Simulation summary

r²SCAN run on Pd2AgBi (Fm-3m) finished: reflectivity for light of wavelength 450 nm = 51 %, reflectivity for light of wavelength 550 nm = 43 %, reflectivity for light of wavelength 633 nm = 38 %, reflectivity for light of wavelength 650 nm = 38 %
r²SCAN run on LaPtP (I41md, tetragonal) finished: reflectivity for light of wavelength 450 nm = 39 %, reflectivity for light of wavelength 550 nm = 38 %, reflectivity for light of wavelength 633 nm = 37 %, reflectivity for light of wavelength 650 nm = 37 %
r²SCAN run on Sr7Pd2Ag2 (Imm2, orthorhombic) finished: reflectivity for light of wavelength 450 nm = 45 %, reflectivity for light of wavelength 550 nm = 57 %, reflectivity for light of wavelength 633 nm = 64 %, reflectivity for light of wavelength 650 nm = 65 %
r²SCAN run on Nb3CSb (Cmcm, orthorhombic) finished: reflectivity for light of wavelength 450 nm = 51 %, reflectivity for light of wavelength 550 nm = 52 %, reflectivity for light of wavelength 633 nm = 51 %, reflectivity for light of wavelength 650 nm = 52 %